{"compound": "MgTlSb", "space_group": "P4/nmm", "method": "GGA-PBEsol", "volume [Å³ per atom]": 28.2}